aqueous [TiO(C6H4NO2)(OH)3]²⁻, distorted octahedral, singlet, ligand bound by 1 carboxyl O and 1 ring N; ligand, in any protonation state: picolinate by B3LYP-D4/C-PCM with no outer waters => Ti–N(ring) bond length 2.364 angstrom, Ti–O(carboxyl) bond length 2.477 angstrom, Ti–oxo bond length 1.686 angstrom, minimum Ti–OH bond distance 1.960 angstrom, maximum Ti–O bond length to a hydroxide ligand 1.975 angstrom